Computed values

With HSE06 on r2SCAN geometries, we obtain for interstitial Na atom at an edge-type threading dislocation (a-type) in silicon carbide [P63mc, No. 186] (4H polytype, Burgers vector 1/3⟨11-20⟩, line along [0001], glide plane (1-100), lowest core structure found, one defect per 10.1 Å of line) (remark: the same calculation in r2SCAN missed its lab check in Si; the clean core has a lower form, which was corrected for; may not be converged with the cell's size; a better reconstructed core would probably bind less) a binding energy to the dislocation (positive if they attract, Fermi level at mid-gap, charge -1 at the core and +1 in the bulk) of 5.74 eV and a binding energy to the dislocation (positive if they attract, charge +1) of 5.32 eV.
With rev-vdW-DF2, we obtain for N2H4* → NH2NH* + H* on EtCp-precovered Ir(111) (1.2 EtCp/nm²) (1.61 nm² cell) (remark: not checked against measurements) a reaction energy (each species adsorbed separately) of -0.12 eV.
With ωB97M-V/SMD//B3LYP-D4, we obtain for the first transition state in the aqueous cleavage of the Si-O bond of Si(OSiH3)(OH)F-OSiH3 (a cluster model of SiO2) by F⁻ with NH4⁺ (3 further explicit waters, etchant at 1 mol/L, its parts already together, associative path; at this point: Si-F forms) a Si-O Wiberg bond order (bond to the leaving group) of 0.71, an intrinsic atomic orbital charge on the central Si of 1.95 e, an intrinsic atomic orbital charge on the leaving O of -1.02 e and a Si-F Wiberg bond order (forming bond) of 0.21.
With HSE06 hybrid DFT, we obtain for the Zn_Ga–v_As complex in gallium arsenide (charge +1, spin 1/2, about Cs symmetry, nucleus: Ga with 4 As at 2.45 to 2.47 Å, 4.03 Å from the atom with the most spin, mean of 2 alike) (remark: this charge is never the stable one; the isotropic part lacks core polarization) a principal ⁶⁹Ga hyperfine value (smallest in size) of 53.0 MHz, a principal ⁶⁹Ga hyperfine value (middle in size) of 54.1 MHz and a principal ⁶⁹Ga hyperfine value (largest in size) of 66.8 MHz.
With HSE06 hybrid DFT, we obtain for the point defect v_O in cubic scandium oxide (net spin 0 μB at charge +2 and 1 μB at charge +1) (remark: from an extrapolated curve; such barriers missed their lab check, and real ones can be far lower) a classical capture barrier from the configuration-coordinate curves (electron capture at charge +2) of 0.32 eV.
With DD-PBE0 on HSE06 geometries, we obtain for the Hf_Al–Mg_Al complex in θ-alumina [C2/m, No. 12] (charge +1, spin 1/2, on the Al site with 6 O at a mean 1.93 Å and the Al site with 6 O at a mean 1.93 Å, about C1 symmetry, nucleus: O with 2 Al at 1.73 Å and 1 Mg at 1.97 Å, 2.9 Å from the atom with the most spin) (remark: HSE06, which gave the structure, may spread the hole too far) an isotropic ¹⁷O hyperfine coupling a of -3.35 MHz, an axial ¹⁷O hyperfine coupling b (A∥ = a + 2b) of -3.27 MHz, a quadrupole coupling eQVzz/h of ¹⁷O of 3.40 MHz and a net spin on the atom (in its Voronoi cell) of 0.016 electrons.
With HSE06 hybrid DFT, we obtain for carbon interstitial near the heterointerface of an amorphous Al2O3 film on amorphous InGaZn4O7 (5.5 Å into the amorphous Al2O3 from interface 2, bonded to 1 Al + 2 O at charge +2) (remark: one site in one model) a net spin moment (charge state +2) of 0.00 μB, a length of the C atom's shortest bond, to O (charge state +2) of 1.226 Å and an intrinsic atomic orbital (IAO) charge of the C atom (charge state +2) of 0.29 e.
With r2SCAN+rVV10, we obtain for the reaction Ge-Ge + HCl → Ge-Cl + H-Ge of one molecule with one Ge-Ge bond in a-GeSe (at one 2.58 Å bond picked for a low transition state, with the attacked Ge bonded to 3 Se and 1 Ge, and the leaving Ge to 1 Se and 2 Ge at angles of 93° and 97° to the bond) (remark: a learned potential made the glass) a zero-point correction to the energy of the molecule beside the bond before it reacts (relative to the free gas and the empty glass) of 0.02 eV.
Calculations on the gas-phase dissociative electron attachment e⁻ + InPhCl2 → InCl2 + Ph⁻ with CCSD(T)//ωB97X-D3(BJ) (remark: not checked against measurements) yield a thermochemical threshold energy at 0 K of 2.07 eV.
With r2SCAN meta-GGA, we obtain for an In atom (with a share of the trapped electrons; neighbours O at 2.10, 2.17, 2.21 and 2.33 Å; H at 1.93 Å; nearest metal In at 2.98 Å; 1.68 Å from the defect) at an O vacancy holding one H (charge -1; as H on metal; the missing O was bonded to 3 In; nearest metals In at 1.7 Å, In at 1.8 Å, In at 2.2 Å, Zn at 3.1 Å and In at 3.2 Å) in amorphous InGaZnO4 (remark: such values missed their lab check, which had only other elements; a learned potential made the glass; it may ionize in a larger cell; metals trap two of the electrons, and in HSE06 such forms are almost never as stable as charge +1; the sign means little, as η is near 1) a quadrupole coupling C_Q of ¹¹⁵In of 218 MHz and a field-gradient asymmetry η of 0.85.
Calculations on an ordered monolayer of the sulfonic acid C6H6O3S (R-SO3H → RSO3* + ½ H2, R = phenyl) on (0001) face of bare ruthenium (3.97 molecules per nm², 2 per cell) with r2SCAN+rVV10 on rev-vdW-DF2 geometries (remark: this kind of calculation missed its lab check; such changes were mostly too negative) yield a change in work function on coating of -2.92 eV.
With LAK on r2SCAN geometries, we obtain for an In atom (bonded to 5 O; 3.22 Å from the defect) at an O vacancy (charge 0; the missing O was bonded to 2 In and 1 Ga; nearest metals Ga at 1.5 Å, In at 1.6 Å, In at 2.3 Å, In at 3.2 Å and In at 3.5 Å) in amorphous multicomponent oxide with In, Ga and Zn cations in a mole ratio of 10:1:1 (remark: such values missed their lab check, which had only other elements; a learned potential made the glass) a quadrupole coupling C_Q of ¹¹⁵In of -280 MHz.